Calculated properties

| formula | symmetry | system | theory | r_min(Mn–Si), charge state q = +1 [Å] | Mn displacement from the ideal lattice site, charge state +1 [Å] | r_min(Mn–Si), charge state q = 0 [Å] | Mn displacement from the ideal lattice site, charge state 0 [Å] | r_min(Mn–Si), charge state q = -1 [Å] | Mn displacement from the ideal lattice site, charge state -1 [Å] |
|---|---|---|---|---|---|---|---|---|---|
| diamond cubic Si | Fd-3m | Mn on Si's site | r2SCAN meta-GGA | 2.40 | 0.13 | 2.40 | 0.01 | 2.38 | 0.04 |